DFT results

SrPb4S5 (Immm) by HSE06 -> aggregate shear-wave velocity V_S 2.161 km s⁻¹, Θ_D (elastic) 239.1 K